Calculated properties

monoclinic HfO2 [P21/c]; RPBE (remark: doubtful: it includes the strain energy of another functional's geometry); energy relative to the Pca21 phase: -32.47 meV/atom
t-zirconium oxide; SevenNet-0 (machine-learned potential); energy relative to the Pca21 phase: 18.33 meV/atom